K$_2$FeGeTe$_4$ in I$\bar{4}$2m, tetragonal was studied in PET-OMat-S (machine-learned potential), where its average volume per atom equals 34.0 A^3/atom.